HSE06-D3(BJ)//r2SCAN+rVV10 predicts that the etch reaction AgCl(s) + PMe3(g) → AgCl(PMe3)(g) of bulk AgCl (space group Fm-3m) (remark: only r2SCAN+rVV10 has a lab check's verdict) has an energy of the overall reaction per atom removed of 0.47 eV.
ωB97M-V//r2SCAN+rVV10 predicts that the reaction Hf* + 4 F* + 4 Hacac(g) → Hf vacancy + Hf(acac)4(g) + 4 HF(g) at a top Hf atom (originally bonded to 6 F; already out on the surface, 6.3 Å from its lattice site) on fluorinated m-HfO$_{2}$($\bar{1}$11), F areal density 18.3 × 10¹⁴ cm⁻² (after surface restructuring, in a cell of 1.31 nm²) (remark: r2SCAN+rVV10 missed its lab check on which materials etch; the surface has many rebuilt forms, and lower ones may exist; the surface is metastable, as it has a lower form) has an energy of the overall reaction per atom removed of 2.15 eV.
rev-vdW-DF2 gives the band of the bend of OH bonded to In (mixed with the torsion of OH bonded to Si; Si-O stretch of OH bonded to In and Si; 2 modes per cell) at the reacting site before the step In-O-H* + HfCl4 → In-O-HfCl3* + HCl (earlier: InMe3 binds at O-H and loses Me as CH4, then H2O replaces the grafted group's Me with OH, releasing CH4 (twice)) on low-cristobalite SiO$_{2}$(101) (single-silanol coverage: 4.9 nm⁻²) (cell area 1.6 nm²) (remark: not checked against measurements) an IR band intensity per simulation cell (electric field along the surface normal) of 14 km/mol.
LC-ωPBE-D3(BJ)/SMD//B3LYP-D4 gives the aqueous cleavage of the Al-O bond of Al(OH)2(H2O)-OSi(OH)3 (a cluster model of a silicate of Al) by H3PO4 (3 further explicit waters, etchant at 1 mol/L, a path on which the metal first binds the new group) (remark: this method missed its lab check; includes the metal's uptake of water; the metal may hold too few waters; forms with a further bridge, which can be much lower, were left out) a Gibbs free energy at 25 °C of the 3rd intermediate (bond uncleaved, newly coordinated non-aqua ligand on the metal) minus that of the isolated reactants of -33.8 kJ/mol and a free energy of the product complex with respect to the isolated reactants at 25 °C of -33.1 kJ/mol.
LAK on r2SCAN geometries gives an O atom (bonded to 2 In, 1 Ga and 1 Zn; to 2 In and 1 Ga without the defect; 3.73 Å from the defect) at an O vacancy with one H 4.0 Å away (charge +1; as H on metal; the missing O was bonded to 1 In and 2 Zn; the metals nearest to the vacant site are Zn at 1.8 Å, In at 2.2 Å, Zn at 2.3 Å, In at 2.8 Å and Ga at 3.1 Å) in melt-quenched amorphous InGaZnO$_{4}$ (quench rate 270 K/ps) (remark: such values missed their lab check; a learned potential made the glass; includes a lasting rearrangement of the glass) an oxygen-17 quadrupolar coupling C_Q of 4.84 MHz.
DFT (PBEsol) predicts that a random distribution of Pd on the Ir sublattice of Ir (iridium) (space group #225) (N$_{defects}$/N$_{sites}$ = 2.9/100) has a typical nearest-neighbor distance d(Pd–Pd) of 4.50 Å, a typical distance d(Pd–Ir) to the closest Ir atom of 2.72 Å and a typical nearest-neighbor distance d(Ir–Ir) of 2.69 Å.
HSE06 on r2SCAN geometries gives a Ga atom (bonded to 5 O; 2.48 Å from the defect) at interstitial H (charge -1; as a hydroxyl; nearest metals Ga at 2.5 Å, Ga at 2.5 Å, Ga at 2.6 Å, Ga at 2.6 Å and Ga at 2.9 Å) in In-Ga-O in the amorphous phase (In:Ga at. ratio 1:5) (remark: such values missed their lab check; a learned potential made the glass; metals trap two of the electrons, and in HSE06 such forms are almost never as stable as charge +1; includes a lasting rearrangement of the glass) a ⁷¹Ga quadrupolar coupling constant C_Q of -22.2 MHz.
LAK on r2SCAN geometries predicts that an O atom (of a hydroxyl; neighbours Ga at 1.87 Å (which has 4 O), Ga at 1.96 Å (5 O); H at 0.986 Å; 0.99 Å from the defect) at interstitial H (charge -1; as a hydroxyl; nearest metals Ga at 2.5 Å, Ga at 2.5 Å, Ga at 2.7 Å, Ga at 2.9 Å and Ga at 3.1 Å) in non-crystalline Ga$_{2}$O$_{3}$ (remark: such values missed their lab check; a learned potential made the glass; metals trap two of the electrons) has an oxygen-17 quadrupolar coupling C_Q of 7.88 MHz and a quadrupolar asymmetry parameter η$_{Q}$ of 0.46.